Formula  Symmetry  System  Theory  Remark  Result
bismuth-I(0001) surface  -  19.2 Å film  DFT-LDA  doubtful  density of states within about 0.2 eV of the Fermi energy 0.145 states/eV per atom
Ge3SiO8  C2  -  SevenNet-0 (machine-learned potential)  -  formation energy -1.95 eV/atom
Zn5S2Se2Te  R3m  (11-20) surface, 4.0 Å film  DFT (PBE)  -  mean distance to the closest neighbouring atom 2.342 Å; geometric slab thickness excluding atomic radii 2.941 Å; minimum distance between any two atoms 2.267 Å
PbSeO3  P21/m  (001) surface, 19.2 Å film  PET-OMAD-S (machine-learned potential)  -  γ_surf 0.16 J/m²
ordered AlTe0.5Se0.5  R3m, no. 160  neutral Te on the Se site, 28-atom cell, from the pure elements  PET-OMat-S+D3(BJ) (machine-learned potential)  -  defect formation energy 0.58 eV
Ta3WO8  C2/m  -  DFT (r2SCAN)  -  atomic volume 11.5 Å^3/atom
LiZn3(0001) surface  P6_3/mmc, no. 194  4.3 Å film  PBEsol+D3(BJ)  doubtful: it includes the strain energy of another functional's geometry  γ_surf 1.36 J/m²
GaAl5Sb5As  Pm, no. 6  -  SevenNet-l3i5 (machine-learned potential)  -  isotropic aggregate VP 4.120 km/s; vt (polycrystal) 2.061 km/s; Debye characteristic temperature from elastic data 223.6 K